First-principles data

| Formula | Case | Method | Remark | Result |
|---|---|---|---|---|
| amorphous HfO2 surface with F at an areal density of 6.7 atoms/nm² | F atom (bonded to Xe) of intact adsorbed XeF2, coverage 0.84 per nm² | r2SCAN ΔSCF on r2SCAN+rVV10 geometries | not checked against measurements; one small patch, and a learned potential made the glass; the surface is metastable, as it has a lower form; at best metastable, as a reacted form is lower | initial-state contribution to the fluorine 1s chemical shift from fluorine bonded to xenon in XeF2 vapour 1.77 eV |
| bare TiO2 anatase (101) surface | F atom (bonded to Ti of the surface; F-surface Ti 1.95 Å) of reacted NF3 (split into NO (with O from the slab, with no bond to the surface) and 3 × F (on Ti)), coverage 0.86 per nm² | r2SCAN ΔSCF on r2SCAN+rVV10 geometries | not checked against measurements; other products may be lower | initial-state contribution to the fluorine 1s chemical shift from fluorine bonded to nitrogen in NF3 vapour -2.13 eV |
| OH-covered β-Ga2O3(010) (terminal hydroxyl density 5.8 nm⁻², bridging hydroxyl density 5.8 nm⁻²) | F atom (in F5W; bonded to W) of the adsorbed product of the step O-H* + WF6 → O-WF5* + HF, coverage 0.73 per nm² | r2SCAN ΔSCF on r2SCAN+rVV10 geometries | not checked against measurements; the product may have lower forms | initial-state contribution to the fluorine 1s chemical shift from fluorine bonded to tungsten in WF6 vapour -2.25 eV |
| clean GaAs(110) | F atom (bonded to W; one of 6 alike) of intact adsorbed WF6, coverage 0.74 per nm² | r2SCAN ΔSCF on r2SCAN+rVV10 geometries | not checked against measurements | initial-state contribution to the fluorine 1s chemical shift from fluorine bonded to tungsten in WF6 vapour -1.13 eV |